Calculations on thermal ALD of Ru on Ru(10-15) from Ru(Me-amd)2(CO)2, then HCOOH (doses: 10 Pa for 2 s then 100 Pa for 10 s, with 5 s purges, Me-amd: N,N'-dimethylacetamidinate) with a mean-field microkinetic model on r²SCAN+rVV10//rev-vdW-DF2 (worse than guessing on published processes) (remark: this model missed its lab check; every site acts as a step edge in the model; the precursor already loosens a ligand as it lands; the model has no sink for the precursor's carbon, so any that stays limits growth) yield an ALD window lower temperature limit, 50–400 °C scan of 250 °C.
Calculations on thermal ALD of Mo on Mo(110) from Mo(CH2CHCH2)4, then N2O (doses: 10 Pa for 2 s then 100 Pa for 10 s, with 5 s purges) with a mean-field microkinetic model on RPBE//rev-vdW-DF2 (worse than guessing on published processes) (remark: this model missed its lab check; the precursor already loosens a ligand as it lands; the model has no sink for the precursor's carbon, so any that stays limits growth; saturation is unsure, as dense layers rebuild the surface) yield an ALD window lower temperature limit, 50–400 °C scan of 350 °C.
Calculations on thermal ALD of TaSi2 on Si-terminated TaSi2(10-12) from TaI5, then SiH2I2 (doses: 10 Pa for 2 s then 100 Pa for 10 s, with 5 s purges) with a mean-field microkinetic model on RPBE//rev-vdW-DF2 (worse than guessing on published processes) (remark: this model missed its lab check; growth from the precursor alone may be false; saturation is unsure, as dense layers rebuild the surface; a dose's limit may be the assumed depth at some temperatures) yield an ALD window lower temperature limit, 50–400 °C scan of 350 °C and a top of the ALD temperature window over a 50 to 400 °C sweep of 400 °C.
Calculations on thermal RhAl ALD (substrate: Al/Rh-terminated RhAl(110), pulse sequence: Rh(CH2CHCH2)(CO)2, Al(N(CH3)2)3, H2) (doses: 10 Pa for 2 s then 100 Pa for 10 s then 100 Pa for 10 s, with 5 s purges) with a mean-field microkinetic model on rev-vdW-DF2 (worse than guessing on published processes) (remark: this model missed its lab check; the model has no sink for the precursor's carbon, so any that stays limits growth; the precursor may go on decomposing, so the real window may end far lower; the film may be impure; the window has gaps; near this end, the cycles swing, perhaps falsely, and their mean is taken) yield an ALD window lower temperature limit, 50–400 °C scan of 225 °C.